Calculated properties

monoclinic MnTcI₂Br₄ (C2); r2SCAN; magnetisation μ_0M computed with the r²SCAN functional 0.00 T
trigonal BaMgMnBi₂ (P3m1); r2SCAN; magnetisation μ_0M computed with the r²SCAN functional 0.00 T
rhombohedral MnReF₆ (R-3); r2SCAN; magnetisation μ_0M computed with the r²SCAN functional 0.21 T
monoclinic Li₃FeO₄ (P2/c); r2SCAN; magnetisation μ_0M computed with the r²SCAN functional 0.00 T